{"compound": "calcite-type ScBO3", "space_group": "R-3c", "system": "Ge substituting for B, 1 in 8", "method": "vdW-DF-C09", "remark": "doubtful: it includes the strain energy of another functional's geometry", "substitution energy [eV]": 4.93}